Computed values

At the HSE06 on r²SCAN geometries level, an O atom (bonded to 2 In and 1 Ga; 2.95 Å from the defect) at interstitial H (charge -1; as a hydroxyl; nearest metals Ga at 2.4 Å, Zn at 2.7 Å, In at 2.7 Å, Ga at 2.9 Å and Ga at 3.0 Å) in am-InGaZnO4 (remark: such values missed their lab check; a learned potential made the glass; metals trap two of the electrons, and in HSE06 such forms are almost never as stable as charge +1; includes a lasting rearrangement of the glass) shows a quadrupole coupling C_Q of ¹⁷O of 5.10 MHz.